First-principles data

1. CaMn2N3 (P2/c): r2SCAN calculated band gap 0.49 eV
2. rhombohedral GaMo3N5 (R-3m): r2SCAN (remark: the magnetic order is undecided) largest atomic moment 0.41 μB, magnetisation 0.12 T, size of the spin polarisation at Fermi level 21 %, lead of parallel spins over the best other order 0.0 meV per magnetic atom
3. tetragonal KMn4As3 (P4/mmm): r²SCAN+rVV10 energy of formation -0.55 eV/atom
4. monoclinic ZrTaV2Se6 (P2_1/m): r²SCAN+rVV10 volume 21.4 Å³/atom
5. monoclinic Cu3V2O8 (P2_1/c): r²SCAN+U largest altermagnetic splitting 0.19 eV, mean altermagnetic splitting 0.031 eV, lead of the best altermagnetic order over the best other 0.2 meV per magnetic atom
6. orthorhombic Ba3P2F4 (C222_1): HSE06 calculated least direct gap 1.32 eV, calculated band gap with spin-orbit coupling 1.32 eV
7. orthorhombic YbSc2S4 (Pnma), (102) slab: r2SCAN surface energy 0.79 J/m2
8. rhombohedral SrTeF6 (R-3): r2SCAN energy of formation -2.88 eV/atom
9. tavorite-type V(PO4)F: HSE06 energy of formation -2.56 eV/atom
10. InTa3N6 (C2/m): r2SCAN calculated least direct gap 0.73 eV
11. monoclinic B24C3O2 (Cm): r²SCAN+rVV10 calculated band gap 2.64 eV
12. orthorhombic HgCd2BeTe4 (Pmn2_1): r²SCAN+rVV10 calculated band gap 1.19 eV